germanium, V_Ge-mediated Se_Ge diffusion, path: the lowest for long-range travel, charge -2; DFT-r2SCAN; barrier height for migration 1.29 eV
Al3Ta in I4/mmm, Ta vacancy, D022 structure; DFT-r2SCAN (remark: this method missed its lab check on diffusion in compounds; a lower path may exist); basal-plane migration energy 4.50 eV; Q⊥c (formation plus migration), stoichiometric crystal at 300 °C 5.91 eV
boron nitride in F-43m, Zn hopping between interstitial positions, path: the lowest for long-range travel, charge +2; DFT-HSE06 (remark: not checked against measurements); barrier height for migration 1.70 eV
AlRe2 in I4/mmm, Al–vacancy pair on the Re sublattice; RPBE (remark: the same calculation in r2SCAN missed its lab check on diffusion in compounds; a lower path may exist); migration energy E_m (∥ c) 4.11 eV; activation energy for diffusion along c (formation + migration), stoichiometric crystal at 300 °C 6.92 eV
tungsten hemicarbide in P-31m, vacancy-mediated migration of Al, substitutional on the W site, paired with V_W; RPBE on r²SCAN geometries (remark: not checked against measurements; activation energies built on it missed their lab check); migration energy along [001] 2.69 eV; upper bound on the barrier to 3D long-range migration, E_m 3.17 eV; maximum saddle-point energy of the dopant-moving jumps, with the lowest dopant–vacancy pair as zero 1.05 eV
Si vacancy on the Si/Ti-terminated (0001) surface of Mn5Si3-type Ti5Si3, bulk-terminated, minimum-surface-energy termination; DFT-PBEsol (remark: the same calculation in r2SCAN missed its lab check on pure metals' adatoms; uses lower magnetic states in which it wasn't relaxed); barrier height for migration 2.39 eV; total activation energy of diffusion (E_form + E_mig), stoichiometric crystal at 300 °C 2.89 eV
vacant Zr site on the Al/Zr-terminated (111) facet of ZrAl (structure type CrB), bulk-terminated, minimum-surface-energy termination; RPBE (remark: the same calculation in r2SCAN missed its lab check on pure metals' adatoms; its lowest form is Al vacancy plus Al on Zr's site; a lower path may exist; uses lower magnetic states in which it wasn't relaxed); migration energy perpendicular to [10-1] 1.86 eV; E_f + E_m, diffusion ⊥ [10-1], stoichiometric, 300 °C 2.63 eV; diffusion barrier across [10-1] measured from the lowest-energy metastable state on the pathway 1.60 eV
α-quartz silicon(IV) oxide, As hopping between interstitial positions, path: the lowest for long-range travel along one line, charge -1; DFT-HSE06 (remark: not checked against measurements); barrier height for migration 0.81 eV